DFT results

- Cs2MgCdBr6 (P-3m1), (10-10) surface, 6.6 Å film: r2SCAN mean nearest-neighbour distance 2.884 angstrom, film thickness t from the outermost nuclear positions 4.258 angstrom, minimum nearest-neighbour distance 2.663 angstrom
- Ge (germanium), (001)-oriented surface, 9.9 Å slab, dangling bonds saturated with H: PBEsol z_max − z_min of the non-H nuclei in the slab 8.430 angstrom, shortest distance between non-H atoms 2.442 angstrom
- LaSc2RuO6 (R3, no. 146), Ge on the Ru site, 1 out of 4: r2SCAN (remark: doubtful: it includes the strain energy of another functional's geometry) ΔE_sub -2.3 eV
- AgCu2Al3 (100) (C2, no. 5), thickness t = 6.8 Å: r2SCAN (remark: doubtful) density of electronic states g(E) within roughly 0.2 eV on either side of the Fermi level 0.348 states/eV per atom
- Cd2ZnSSe2 (010) (Cm, no. 8), thickness t = 8.4 Å: PET-OMAD-S (machine-learned potential) specific surface energy 0.4 J m-2
- zinc-blende copper(I) bromide (110), thickness t = 12.1 Å: PBE+D3 ionization energy 5.2 eV
- CuZnCdScS4 (I-4, no. 82): PBE mean atomic volume 22 Å³/atom
- AlWCN (P3m1), (11-20) surface, 7.8 Å film: PBE electron work function 4.2 eV
- wurtzite magnesium telluride (10-10), thickness t = 12.0 Å: PBE+D3(BJ) (remark: doubtful: it includes the strain energy of another functional's geometry) specific surface energy 0.4 J m-2
- L12 ZnPt3 (Pm-3m), (111) surface, 9.1 Å film: PBE mean nearest-neighbour distance 2.736 angstrom, film thickness t from the outermost nuclear positions 6.900 angstrom, minimum nearest-neighbour distance 2.725 angstrom
- GaAl2As3 (100) (I-4m2, no. 119), thickness t = 6.0 Å: r²SCAN+D3(BJ) CBM depth below vacuum 5.0 eV
- AlB2P3 (I-4m2): PBEsol CBM effective mass 0.34 m0
- TaNbCN (010) (Cm, no. 8), thickness t = 9.0 Å: r2SCAN density of electronic states g(E) within roughly 0.2 eV on either side of the Fermi level 0.529 states/eV per atom
- SnGe (F-43m), (110) surface, 11.0 Å film, hydrogen-capped: LDA CBM depth below vacuum 4.4 eV
- GeSi7 (P-43m), P substituting for Si (next to 1 Ge and 3 Si), 1 in 28: GFN1-xTB (tight binding) calculated largest gap near EF 0.275 eV, calculated energy gap between occupied and unoccupied states 0.000 eV
- Zn3NiTiSiO8 (R3m, no. 160): PBEsol calculated density 5.417 g/cc, mean nearest-neighbour distance 1.830 angstrom, cell parameter a 5.849 angstrom, unit-cell parameter c 14.24 angstrom, average distance from Ni to its 6 nearest neighbors 2.067 angstrom, average distance from Zn to its 6 nearest neighbors 2.092 angstrom